HSE06 predicts that Ag substituting for In in MgLa3Pt2AuIn2 (space group Amm2) (1 in 8) has an electronic density of states near the Fermi level (within about 0.4 eV) of 0.516 states/eV per atom.
HSE06 predicts that rhombohedral HgZn4S3Te2 (space group R3m, rhombohedral) (remark: doubtful: it includes the strain energy of another functional's geometry) has a heat of formation of -0.60 eV per atom.
r2SCAN+SOC gives orthorhombic Ti2V4Pd3 (space group Fmm2, orthorhombic) (remark: doubtful: it includes the strain energy of another functional's geometry) a heat of formation of -0.15 eV per atom.
r²SCAN predicts that the (311) surface of L12 Fe3Pt (space group Pm-3m) (4.4 Å film) has an electronic density of states near the Fermi level (within about 0.2 eV) of 0.731 states/eV per atom, a spin polarisation near the Fermi level of -63.52 % and a max. atomic spin moment ms of 3.287 Bohr magnetons.
r²SCAN predicts that cubic mercury polonide (space group Fm-3m, cubic) has a B0 of 49 GPa.
r²SCAN predicts that tetragonal ThAgAsO (space group P4/nmm, tetragonal) has an a of 4.026 angstrom, a lattice parameter c of 9.051 angstrom, a ρ of 9.754 g cm⁻³, a mean nearest-neighbour (NN) spacing of 2.580 angstrom and an Ag–neighbour distance averaged over the 4 closest atoms of 2.743 angstrom.
LDA predicts that a freestanding sheet of rhombohedral Y2CI2 (space group R-3m, rhombohedral) (2L) has an electron affinity (EA) of 4.92 eV.
HSE06 predicts that Sn substituting for Sb in SrBeSbH (space group P3m1) (1 in 9) (remark: doubtful: it includes the strain energy of another functional's geometry) has a substitution energy of 1.81 eV.
r2SCAN+D3(BJ)-ATM gives a neutral copper vacancy in orthorhombic CuTiZrS4 (space group Imma, orthorhombic) (28-atom cell, μi = μi(pure element)) an energy of formation of 0.31 eV.
v2-sregTM predicts that a neutral magnesium vacancy in tetragonal MgZr2Al (space group I4/mmm, tetragonal) (cell size N_atoms = 32) has an electronic density of states near the Fermi level (within about 0.4 eV) of 0.893 states/eV per atom.
SevenNet-l3i5 (machine-learned potential) predicts that trigonal AlGeO3 (space group P-31m, trigonal) has an elastic tensor component C44 of 36.25 GPa, a νH of 0.285, a longitudinal acoustic velocity (polycrystalline average) of 7.245 km s⁻¹, a speed of sound (shear waves, polycrystal) of 3.971 km s⁻¹ and a Debye temperature from elastic wave velocities of 574.6 K.
r²SCAN predicts that a neutral As vacancy (site 3 of 3) in Al6PAs5 (space group C222) (48-atom cell) has a net spin magnetic moment per cell of 1 Bohr magnetons and a max. atomic spin moment ms of 0.068 Bohr magnetons.